compound & case & method & remark & mean length of the stretching bonds [Å] \\
\hline
a-SiO$_2$ (4.1 OH/nm²) & band of the symmetric C-H stretch of CH3 bonded to C (mixed with the antisymmetric C-H stretch of CH3 bonded to N; one mode per cell) at the reacting site after the step O-H* + (O)2Hf(NEtMe)2* → (O)3Hf(NEtMe)* + HNEtMe (earlier: Hf(NEtMe)4 binds at O-H and loses NEtMe as HNEtMe, then the grafted group loses NEtMe as HNEtMe to another O-H), 1.5 nm² cell & PBEsol & one small patch, and a learned potential made the glass; the product may have lower forms & 1.103 \\
H-passivated Si(100)-2×1 surface made up of H–Si–Si–H dimers & band of the symmetric B-H stretch of BH2 bonded to B (one mode per cell) at the reacting site after the step Si-H* + B2H6 → Si-B2H5* + H2, 1.2 nm² cell & PBEsol & the product may have lower forms & 1.203 \\
β-Si$_3$N$_4$(0001) with 6.0 NH$_2$/nm² and 6.0 NH/nm² & band of the symmetric N-H stretch of NH2 bonded to Si (one mode per cell) at the reacting site after the step N-H* + Hf(NMe2)4 → N-Hf(NMe2)3* + HNMe2, 1.5 nm² cell & PBEsol & the product may have lower forms & 1.024 \\